Task: estimate the r2SCAN result for orthorhombic MnPt3Cu4 in #71.
Answer: formation energy -0.30 eV/atom